Calculated properties

r2SCAN meta-GGA predicts that NiZrBC (space group P4/nmm) has a superconducting temperature at other mu star (0.10) of 7.0 K and a superconducting temperature at other mu star (0.16) of 2.8 K.

r2SCAN meta-GGA predicts that the yttrium nickel germanide YNiGe (space group Pnma) has a superconducting temperature at other mu star (0.10) of 1.0 K and a superconducting temperature at other mu star (0.16) of 0.18 K.

r2SCAN meta-GGA gives α2-AlTi₃ a superconducting temperature at other mu star (0.10) of 0.00 K and a superconducting temperature at other mu star (0.16) of 0.00 K.

PBEsol+SOC gives the strontium tin phosphide SrSnP (space group P4/nmm) a superconducting temperature at other mu star (0.10) of 0.80 K and a superconducting temperature at other mu star (0.16) of 0.20 K.

PBEsol+SOC predicts that Nb2MoSn (space group P42/mmc) has a superconducting temperature at other mu star (0.10) of 1.3 K and a superconducting temperature at other mu star (0.16) of 0.24 K.

r2SCAN meta-GGA predicts that γ-CuTi has a superconducting temperature at other mu star (0.10) of 0.12 K and a superconducting temperature at other mu star (0.16) of 0.00 K.

PBEsol+SOC gives Ca2Pt2Ga (space group C2/c) a superconducting temperature at other mu star (0.10) of 0.00 K and a superconducting temperature at other mu star (0.16) of 0.00 K.

r2SCAN meta-GGA predicts that the La-Ni compound La₇Ni₁₆ (space group I4̄2m) has a superconducting temperature at other mu star (0.10) of 0.57 K and a superconducting temperature at other mu star (0.16) of 0.00 K.

r2SCAN meta-GGA predicts that Nb₂CS MAX phase has a superconducting temperature at other mu star (0.10) of 14 K and a superconducting temperature at other mu star (0.16) of 9.1 K.

r2SCAN meta-GGA gives As3Se2 (space group R-3m) a superconducting temperature at other mu star (0.10) of 1.2 K and a superconducting temperature at other mu star (0.16) of 0.37 K.

r2SCAN meta-GGA gives Ca2PdGe3 (space group P6/mmm) a superconducting temperature at other mu star (0.10) of 0.00 K and a superconducting temperature at other mu star (0.16) of 0.00 K.

r2SCAN meta-GGA predicts that Ti6Ni7Al16 (space group Fm-3m) has a superconducting temperature at other mu star (0.10) of 0.00 K and a superconducting temperature at other mu star (0.16) of 0.00 K.